DFT results

r2SCAN+rVV10 run on clean Si(001)-2×1, band of the Si-Si stretch of Si bonded to two Cl and two Si (mixed with the motion of the slab's own bonds; the lower in wavenumber of 2 such; one mode per cell) at the reacting site after the step SiCl2(g) → SiCl2* (at the two atoms of one dimer (bare Si and bare Si)), 2.4 nm² cell (remark: not checked against measurements; this method's intensities are noisy on Si and Ge, and weak ones by twofold or more; the product may have lower forms; less sure, as it couples to atoms that were held) finished: infrared intensity (per cell, field normal to the surface) = 0.4 km/mol
rev-vdW-DF2 run on one Zn atom on free-standing monolayer 1H-TaS2 with one S vacancy in the upper face (remark: the same calculation in r2SCAN+rVV10 missed its lab check) finished: binding energy (at its deepest site, against the free atom, positive if bound) = 1.05 eV, energy relative to the free atom (at the transition state for passing through) = 2.56 eV, energy relative to bulk Zn (at its deepest site) = 0.05 eV, energy relative to bulk Zn (at the transition state for passing through) = 3.66 eV, energy relative to an adatom on the pristine sheet (at its deepest site) = -0.26 eV, energy relative to an adatom on the pristine sheet (at the transition state for passing through) = 3.35 eV
r2SCAN meta-GGA run on InAs (F-43m) with Mg on 3.7% of the In sites (6.6×10²⁰ cm⁻³), periodic array of neutral dopants, at the undoped r2SCAN+rVV10 lattice, no spin-orbit coupling (remark: the same calculation in HSE06 missed its lab check) finished: calculated change in the band gap on doping (between the host-like band edges) = 0.076 eV
r2SCAN+rVV10 run on free-standing (111) slab of nonpolar orthorhombic (Pbcn) ZrO2 with 5 cation layers, indexed on a 5.0 × 5.6 × 5.2 Å cell, with 2 × (O replaced by 2 F) on each face per 48 Å² cell (remark: not checked against measurements; the Pbcn crystal isn't quite a minimum) finished: mean bond length in cation layer 1 (counted from the surface, mean of both faces) = 2.058 Å, mean bond length in cation layer 2 (counted from the surface, mean of both faces) = 2.097 Å, mean bond length in cation layer 3 (counted from the surface, mean of both faces) = 2.096 Å
transition-state theory on optB88-vdW//r2SCAN+rVV10 (no better than guessing on published processes) run on bare Ru(0001) versus methylated amorphous SiO2 (a model of SiOCH), with 2.8 Si-CH3 and 1.4 OH per nm², initial uptake of RuO4 after the inhibitor acetylacetone (enol) (100 Pa; a layer with a one-molecule gap in each cell wherever it stays), precursor at 10 Pa (remark: r2SCAN+rVV10 missed its lab check on sticking probabilities; first steps on ideal surfaces, not a film's selectivity; one patch of a glass that a learned potential made; the slab may have a lower form; this approach missed its lab check on selectivity; uptake on Ru(0001) may be too high; uptake on SiOCH may be too low) finished: log10 of the uptake rate on Ru(0001) over that on SiOCH (150 °C) = 12.0, log10 of the uptake rate on Ru(0001) over that on SiOCH (250 °C) = 10.5, log10 of the uptake rate on Ru(0001) over that on SiOCH (350 °C) = 9.5
B2GP-PLYP-D3(BJ)//ωB97X-D3(BJ) run on gas-phase electron-impact dissociative ionization Ru(O)H2 + e⁻ → O⁺ + RuH2 + 2e⁻ (remark: not checked against measurements) finished: thermochemical threshold energy at 0 K = 18.95 eV
transition-state theory on r2SCAN+rVV10 run on amorphous SiO2 at a coverage of 4.1 OH/nm² after conversion of one O-H* site to O-Ru(CO)3(tmm·H)* by Ru(tmm)(CO)3 with no gaseous byproduct, reaction Ru(CO)3(tmm·H)* + H2 → RuH(CO)3* + tmm·H2, 1.45 nm² cell, gas at 10 Pa (remark: not checked against measurements; one patch of a glass that a learned potential made; the slab has a lower form) finished: log10 of the net rate per site in s⁻¹, ignoring competing reactions (150 °C) = -9.9, log10 of the net rate per site in s⁻¹, ignoring competing reactions (250 °C) = -7.4, log10 of the net rate per site in s⁻¹, ignoring competing reactions (350 °C) = -5.6, log10 of the net rate per site in s⁻¹, ignoring competing reactions (450 °C) = -4.3
scalar-relativistic PBE0 run on isolated Ca⁰–Ag⁰ atom pair, lowest electronic state found, head-on collision, by centre-of-mass energy (remark: not checked against measurements) finished: distance of closest approach (at 1 eV) = 2.055 Å, distance of closest approach (at 3 eV) = 1.879 Å, distance of closest approach (at 10 eV) = 1.609 Å, distance of closest approach (at 30 eV) = 1.342 Å, distance of closest approach (at 100 eV) = 1.053 Å, distance of closest approach (at 300 eV) = 0.815 Å